Calculated properties

r2SCAN+rVV10 shifted to the HSE06 gap run on monoclinic Sr₆AsN₂Cl₃ (C2/m) finished: refractive index in the long-wavelength limit = 2.16, clamped-ion dielectric permittivity ε(∞) = 4.66, RI at 589 nm = 2.33, Δn(λ → ∞) = 0.029, birefringence value (Δn) at λ = 589 nm = 0.063, photon energy at which the direct absorption coefficient reaches 1 μm⁻¹ = 2.67 eV
r2SCAN+rVV10 run on trigonal HgInSeCl (P3m1) finished: calculated smallest valence-to-conduction band separation at the same k-point = 2.05 eV, bandgap calculated with spin–orbit coupling (SOC) = 1.11 eV
r2SCAN run on orthorhombic Ta-Mo-Mn compound Ta₂MoMn (Pmma) finished: electric field gradient (EFG) Vzz at molybdenum nuclei = 1.31 ×10²¹ V/m², asymmetry parameter of the electric field gradient at Mo = 0.35, Mo NQCC (absolute value) = 0.696 MHz, highest ν_NQR(Mo) = 0.204 MHz, electric field gradient (EFG) Vzz at manganese nuclei = 1.45 ×10²¹ V/m², asymmetry parameter of the electric field gradient at Mn = 0.61
r2SCAN run on Nb3Rh (Fm-3m) finished: Nb 4d projected DOS at the Fermi level (states/eV per Nb atom) = 0.50, Rh 4d projected DOS at the Fermi level (states/eV per Rh atom) = 0.61
r2SCAN shifted to the HSE06 gap run on Sr7V4Te12O41 (P-1) finished: refractive index in the long-wavelength limit = 2.00, clamped-ion dielectric permittivity ε(∞) = 3.98, RI at 589 nm = 2.05, Δn(λ → ∞) = 0.084, birefringence value (Δn) at λ = 589 nm = 0.095, Abbe number (νd) = 24
r2SCAN run on tetragonal zirconium tungsten silicide (Zr₂WSi₂) (P4/mbm) finished: ε2 at 3 eV excluding the intraband (Drude) term = 16, ε2 at 5 eV excluding the intraband (Drude) term = 9.1
r2SCAN run on tetragonal calcium nickel gallium arsenide (Ca₂Ni₃GaAs₄) (P4̄m2) finished: ε2 at 3 eV excluding the intraband (Drude) term = 12, ε2 at 5 eV excluding the intraband (Drude) term = 8.3
r2SCAN run on Zr2NiRh5 (Pbam) finished: calculated band gap = 0.00 eV
r2SCAN run on monoclinic barium copper fluoride (Ba₂Cu₅F₁₄) (C2/c) finished: b-axis hole effective mass = 14 m_e
r2SCAN+rVV10 run on Cs2ThCl8 (C2/m) finished: electric field gradient (EFG) Vzz at cesium nuclei = -4.99 ×10²¹ V/m², asymmetry parameter of the electric field gradient at Cs = 0.59, Cs NQCC (absolute value) = 0.414 MHz, highest ν_NQR(Cs) = 0.086 MHz, electric field gradient (EFG) Vzz at thorium nuclei = 17.2 ×10²¹ V/m², asymmetry parameter of the electric field gradient at Th = 0.63
r2SCAN run on tetragonal barium palladium platinum arsenide (BaPdPtAs₂) (I4/mmm) finished: average Bader volume per Ba atom = 23.9 Å³, average Bader volume per Pd atom = 20.6 Å³, average Bader volume per Pt atom = 22.3 Å³, average Bader volume per As atom = 19.4 Å³
r2SCAN run on Zr3Ir4 (R-3) finished: Zr 4d projected DOS at the Fermi level (states/eV per Zr atom) = 0.52, Ir 5d projected DOS at the Fermi level (states/eV per Ir atom) = 0.55
r2SCAN run on orthorhombic Ta-Mo-Fe compound Ta₄Mo₃Fe (Pmmm) finished: Ta 5d projected DOS at the Fermi level (states/eV per Ta atom) = 0.32, Mo 4d projected DOS at the Fermi level (states/eV per Mo atom) = 0.55, Fe 3d projected DOS at the Fermi level (states/eV per Fe atom) = 0.60
r2SCAN run on hexagonal scandium rhodium arsenide (Sc₆RhAs₂) (P6̄2m) finished: plasma frequency = 2.03 eV, RMS Fermi velocity = 2.59 ×10⁵ m/s, ρ0 × λ = 32.5 ×10⁻¹⁶ Ω m², lowest free-carrier plasma energy = 1.33 eV, ħω_p (max) = 2.98 eV, figure of merit ρλ along the optimal transport axis = 15.6 ×10⁻¹⁶ Ω m²
HSE06 run on Mg2GaCrN4 (Pmn21) finished: calculated band gap = 1.94 eV
r2SCAN run on rhombohedral lanthanum thorium nitride (LaThN₂) (R3̄m) finished: plasma frequency = 4.70 eV, RMS Fermi velocity = 6.70 ×10⁵ m/s, ρ0 × λ = 15.7 ×10⁻¹⁶ Ω m², lowest free-carrier plasma energy = 4.69 eV, ħω_p (max) = 4.70 eV, figure of merit ρλ along the optimal transport axis = 15.5 ×10⁻¹⁶ Ω m²
r2SCAN+U run on Ga2AlCrO6 (R3) finished: calculated band gap = 3.81 eV
r2SCAN run on tetragonal scandium hafnium germanide (ScHfGe) (P4/nmm) finished: ρ × λ (worst axis) = 56.1 ×10⁻¹⁶ Ω m²
r2SCAN+U run on tetragonal manganese protactinium oxide (Mn₂PaO₆) (I4/mmm) finished: N(EF) = 0.15 per eV per atom
r2SCAN run on monoclinic La-Ni-Rh compound La₂NiRh (P2₁/m) finished: ε2 at 0.5 eV excluding the intraband (Drude) term = 25, ε2 at 0.75 eV excluding the intraband (Drude) term = 24, ε2 at 1 eV excluding the intraband (Drude) term = 27, ε2 at 1.25 eV excluding the intraband (Drude) term = 28, ε2 at 1.5 eV excluding the intraband (Drude) term = 27, ε2 at 2 eV excluding the intraband (Drude) term = 27
r2SCAN run on tetragonal LaYRh₂B₂N₂ (P4mm) finished: real permittivity ε′ at 633 nm = 9.1, dielectric loss factor ε″ at 633 nm wavelength = 12
r2SCAN run on monoclinic La-Ni-Ga-Al compound La₂Ni₂GaAl (Pm) finished: Ni–Al nearest-neighbor distance = 2.56 Å, Ni–Ga nearest-neighbor distance = 2.60 Å, La–Ni nearest-neighbor distance = 2.91 Å
r2SCAN run on hexagonal Mo₂GeC (P6₃/mmc) finished: average Bader charge of Mo = 0.99 e, average Bader charge of Ge = -0.49 e, average Bader charge of C = -1.49 e
r2SCAN+rVV10 run on K6CdBr8 (Fm-3m) finished: Cd–Br nearest-neighbor distance = 2.82 Å, K–Br nearest-neighbor distance = 3.24 Å